A Re-on-Al substitution in Al₃InP₄ (P4̄3m) (an ordered alloy) was studied in r²SCAN, where its Bader charge of the Re atom (defect charge +2) equals 0.74 e, its Bader charge of the Re atom (defect charge +1) equals 0.67 e, its Bader charge of the Re atom (defect charge 0) equals 0.57 e and its Bader charge of the Re atom (defect charge -1) equals 0.46 e.